Computed values

HSE06 on r²SCAN geometries predicts that an O atom (neighbours Ga at 1.87 Å (which has 4 O), Zn at 2.01 Å (4 O), In at 2.20 Å (5 O); 3.89 Å from the defect) at an O vacancy holding one H (charge -1; as H on metal; the missing O was bonded to 3 In and 1 Ga; nearest metals Ga at 2.0 Å, In at 2.2 Å, In at 2.3 Å, In at 2.7 Å and In at 3.0 Å) in InGaZnO4 (amorphous, low density, 5.53 g/cm³) (remark: such values missed their lab check; a learned potential made the glass; metals trap two of the electrons, and in HSE06 such forms are almost never as stable as charge +1) has a quadrupole coupling C_Q of ¹⁷O of 4.11 MHz and a field-gradient asymmetry η of 0.14.